Simulation summary

formula  case  method  shortest adsorbate-surface H(ads)···Al(surf) contact (non-bonded) [Å]  largest change in tantalum-nitrogen bond length on adsorption [Å]
Ta(NtBu)(NEt2)3 adsorbed on fluorinated α-Al2O3(0001), with 15.3 bridging F per nm²  molecular adsorption, coverage 0.73 nm⁻²  r²SCAN+rVV10  3.05  -0.012